compound & space group & case & method & remark & result \\
\hline
rutile tin dioxide & P4$_{2}$/mnm & Mn$_{\mathrm{Sn}}$ defect, charge 0, spin 3/2, about D2h symmetry, nucleus: Sn with 6 O at 2.06 to 2.09 Å, 3.69 Å from the atom with the most spin, mean of 4 alike & HSE06 & the isotropic part lacks core polarization & principal ¹¹⁹Sn hyperfine value (smallest in size) -22.4 MHz; principal ¹¹⁹Sn hyperfine value (middle in size) -22.6 MHz; principal ¹¹⁹Sn hyperfine value (largest in size) -24.8 MHz \\
a-In-Ga-O (cation ratio In:Ga = 1:5) & - & O atom (bonded to 3 Ga; 3.31 Å from the defect) at an O vacancy with one H 4.1 Å away (charge +1; as H on metal; the missing O was bonded to 3 Ga; the metals nearest to the vacant site are Ga at 2.2 Å, Ga at 2.6 Å, Ga at 2.9 Å, Ga at 3.1 Å and Ga at 3.1 Å) & r2SCAN & not checked against measurements; a learned potential made the glass; without the cell's charged background, about 0.2 eV higher per unit of positive charge; with the core hole its sign may differ & initial-state O 1s binding-energy shift (relative to its element's mean in the defect-free film) 0.86 eV; initial-state O 1s binding-energy shift (relative to the same atom without the defect) -0.08 eV \\
pristine Al(111) after an uptake of 4.8 F atoms nm⁻² & - & recoil ejection of AlF from the surface, kick along the outward normal to the group AlF as a whole with ligands that it shared with its neighbours, which has 8 Al-Al and 1 F-Al bonds to the surface and whose Al lies 4.36 Å below the highest atom, 0.83 nm² cell at 0 K & RPBE on r2SCAN geometries & the same calculation in r2SCAN missed its lab check on differences between elements' cohesive energies & frozen-atom removal energy (to take neutral AlF far away with every atom frozen) 4.03 eV \\
oxygen vacancy with 2 incorporated hydrogen atoms near the interface of amorphous SiO$_{2}$ on amorphous InGaZnO$_{4}$ & - & 6.3 Å deep in a-InGaZnO$_{4}$, measured from interface 2 & HSE06 & one site in one model; its depth differs with its charge & net spin moment (charge state +2) 0.00 μB \\
gallium arsenide & - & nearest-neighbor Ga$_{\mathrm{As}}$–Li$_{\mathrm{i}}$ pair, most stable geometry for each charge state & DD-r2SCAN & the spin is unsure & transition level above valence band (+1/0) 0.09 eV; pressure coefficient of the transition level's height above the valence band (+1/0) -18 meV/GPa; pressure coefficient of the transition level's depth below the conduction band (+1/0) 132 meV/GPa \\
sapphire (alumina) & - & nearest-neighbor C$_{\mathrm{O}}$–Si$_{\mathrm{Al}}$ pair, charge +1, spin 1, about C1 symmetry, nucleus: Al with 5 O at 1.84 to 1.98 Å and 1 C at 2.00 Å, 2.0 Å from the atom with the most spin & HSE06 & - & quadrupole coupling eQVzz/h of ²⁷Al -4.97 MHz; field-gradient asymmetry η 0.52; net spin on the atom (in its Voronoi cell) 0.048 electrons; net s spin on the atom (in its PAW sphere) 0.005 electrons; net p spin on the atom (in its PAW sphere) 0.015 electrons; net d spin on the atom (in its PAW sphere) 0.012 electrons \\
O vacancy with added 2 H near the interface of SiO2 on Si(001) (model 2) & - & 0.2 Å deep in a-SiO$_{2}$, measured from interface 1 & HISS & one site in one model; shallow levels aren't counted & stable charge across the gap of Si 0.00 e \\
gas-phase dissociative ionization e⁻ + Pt(MeCp)Me2(NH2) → Pt(MeCp)Me(NH2)⁺ + CH3 + 2 e⁻ & - & - & ωB97M-V//ωB97X-D3(BJ) & not checked against measurements & thermochemical threshold energy at 0 K 8.18 eV \\
oxygen vacancy with an added fluorine atom near the interface of monoclinic HfO$_{2}$(001) deposited on amorphous SiO$_{2}$ & - & located in the monoclinic-phase HfO$_{2}$, 0.8 Å off interface #2 & r2SCAN & one site in one model; includes a wider rearrangement of the stack; not checked against measurements & binding energy (positive if bound) relative to a free F atom (charge -1 before and after) 6.63 eV; binding energy (positive if bound) relative to a free F atom (Fermi level at the CBM of monoclinic HfO2) 6.63 eV \\
Al-for-Si substitution at the (111) twin interface in MnP-type NiSi & - & 1 solute atom per 1.14 nm² & PBEsol & not checked against measurements & segregation energy from a substitutional site in bulk NiSi (negative if bound) (most stable site) 0.06 eV \\
aqueous [NiI2(H2O)4] & - & octahedral, triplet & ωB97M-V/SMD//B3LYP-D4 with 12 explicit outer waters & - & total intrinsic atomic orbital charge on the outer waters 0.16 e \\
the gas-phase ion-pair formation e⁻ + Ru(allyl)I(CO) → Ru(allyl)(CO)⁺ + I⁻ + e⁻ & - & - & CCSD(T)//ωB97X-D3(BJ) & not checked against measurements; some of this molecule's thresholds have a large triples correction & thermochemical threshold energy at 0 K 7.00 eV \\
product complex of the gas-phase ligand exchange MoO2(acac)2 + AlCl3 → MoO2(acac)Cl + Al(acac)Cl2 & - & singlet; acac: acetylacetonate & PW6B95-D3(BJ)//ωB97X-D3(BJ) & not checked against measurements & enthalpy at 298 K relative to the separated reactants -202.2 kJ/mol \\
gaseous Ta(NtBu)(OH) & - & name: (tert-butylimido)(hydroxo)tantalum & G0W0@ωB97X-D3(BJ)//ωB97X-D3(BJ) & not checked against measurements; spin-contaminated & binding energy of occupied level 13 (counted from the highest, with levels of like energy grouped) 22.3 eV; binding energy of occupied level 14 (counted from the highest, with levels of like energy grouped) 22.7 eV; binding energy of occupied level 15 (counted from the highest, with levels of like energy grouped) 26.5 eV; binding energy of occupied level 16 (counted from the highest, with levels of like energy grouped) 30.7 eV \\
a free-standing (101) film of 8 cation layers cut from polar orthorhombic (Pca21) Hf0.5Zr0.5O2 & - & polar axis c, Hf and Zr in alternate planes, with 3 × (O added as a peroxide) on each face per 37 Å² cell & LDA on r2SCAN+rVV10 geometries & not checked against measurements; includes the effect of the field from its faces' net charge; the bare film is only metastable & energy change from the bare film (per O added as a peroxide, taking up O2, negative if favorable) -0.089 eV \\
amorphous In-Zn oxide (In:Zn = 2:1) & - & Zn atom (bonded to 4 O; 3.52 Å from the defect) at an O vacancy holding two H (charge +2; as one H on metal and a hydroxyl; the missing O was bonded to 1 In and 2 Zn; nearest metals Zn at 1.7 Å, In at 2.1 Å, Zn at 2.5 Å, In at 3.4 Å and In at 3.5 Å) & r2SCAN & such values missed their lab check; a learned potential made the glass; the sign means little, as η is near 1 & quadrupole coupling C_Q of ⁶⁷Zn -16.7 MHz; field-gradient asymmetry η 1 \\
(111)-oriented rock-salt MgO/BeO superlattice & - & fully relaxed P21/m cell, repeat of 4 + 2 cation layers & HSE06 on r2SCAN+rVV10 geometries & not checked against measurements & calculated band gap 6.9 eV \\
S diffusion along the Σ17 (410)[001] symmetric tilt grain boundary in fcc Cu & - & - & RPBE & the same calculation in r2SCAN missed its lab check & energy of the substitutional S above the most stable state of S there 0.00 eV; energy of the pair of substitutional S and a vacancy on Cu sites above the most stable state of S there 0.02 eV; energy of the S interstitial or interstitialcy above the most stable state of S there 0.17 eV \\
amorphous In-Ga-Zn-O (In:Ga:Zn = 2:3:1) & - & O atom (bonded to 1 In, 1 Ga and 2 Zn; to 2 In, 1 Ga and 1 Zn without the defect; 2.45 Å from the defect) at interstitial H (charge -1; as H on metal; nearest metals In at 1.8 Å, Ga at 1.9 Å, In at 2.5 Å, Zn at 2.6 Å and In at 3.2 Å) & r2SCAN & such values missed their lab check; a learned potential made the glass; usually not the lowest form at this charge; the sign means little, as η is near 1 & quadrupole coupling C_Q of ¹⁷O -1.14 MHz; field-gradient asymmetry η 0.95 \\
Ni in place of Al at the RuAl(110) / 3C-SiC(111) (Si-terminated) coincidence interface & - & Al-site substitutional solute 1.4 Å off the interface plane, 1 solute per 1.64 nm², 13:20 surface-cell ratio, 16.1° in-plane rotation, SiC under 0.8% and -1.3% strain & r2SCAN & not checked against measurements; an idealized interface, with no sites tried inside the SiC & segregation energy from a substitutional site in bulk RuAl (negative if bound) -0.81 eV \\
amorphous In-Ga-Zn-O (In:Ga:Zn = 3:2:1) & - & In atom (bonded to 4 O and 1 H; to 5 O without the defect; 1.99 Å from the defect) at interstitial H (charge -1; as H on metal; nearest metals Zn at 1.7 Å, In at 2.0 Å, Ga at 3.0 Å, In at 3.3 Å and Zn at 3.4 Å) & HSE06 on r2SCAN geometries & such values missed their lab check, which had only other elements; a learned potential made the glass; usually not the lowest form at this charge; includes a lasting rearrangement of the glass & quadrupole coupling C_Q of ¹¹⁵In 226 MHz \\
NH$_{2}$ on the α-cristobalite SiO$_{2}$(101) facet with 4.9 Cl atoms per nm² & - & associative (non-dissociative) adsorption at 0.61 nm⁻² & r2SCAN+rVV10 & not checked against measurements; at best metastable, as a reacted form is lower in r2SCAN+rVV10 & adsorption energy (negative if bound) -0.35 eV \\
a-HfO$_{2}$ functionalized with OH at 6.7 groups/nm² & - & Cl atom (bonded to Al, and to Hf of the surface) of intact adsorbed AlMeCl2, at a coverage of 0.84/nm² & PBEsol ΔSCF on r2SCAN+rVV10 geometries & not checked against measurements; one small patch, and a learned potential made the glass; partly dissociated, with a bond stretched by over 18% & core-level Cl 2p3/2 binding-energy shift (relative to Cl bonded to Al in gaseous AlMeCl2) -3.36 eV \\
gaseous SeMe(NCO) & - & name: (isocyanato)(methyl)selenium & G0W0@ωB97X-D3(BJ)//ωB97X-D3(BJ) & - & binding energy of occupied level 1 (counted from the highest, with levels of like energy grouped) 8.8 eV; binding energy of occupied level 2 (counted from the highest, with levels of like energy grouped) 11.1 eV; binding energy of occupied level 3 (counted from the highest, with levels of like energy grouped) 11.9 eV; binding energy of occupied level 4 (counted from the highest, with levels of like energy grouped) 13.2 eV; binding energy of occupied level 5 (counted from the highest, with levels of like energy grouped) 14.8 eV; binding energy of occupied level 6 (counted from the highest, with levels of like energy grouped) 15.4 eV \\